Calculated properties

RPBE ΔSCF on r2SCAN+rVV10 geometries predicts that a surface Ru atom (bonded to 9 Ru, and to 2 C of the adsorbate; 1.0 Å below the adsorbate-free surface's top heavy atom) beside intact adsorbed Pt(MeCp)Me3 on (2×2)-O/Ru(0001) (0.25 ML, hcp hollow) (θ = 0.99 nm⁻²) (remark: its lab check passed, but had no case like this; partly dissociated, with a bond stretched by over 18%) has a core-level Ru 3d5/2 binding energy (from the Fermi level, calibrated to one measured line) of 279.62 eV and a core-level Ru 3d5/2 binding-energy shift (relative to the substrate's own line) of -0.37 eV.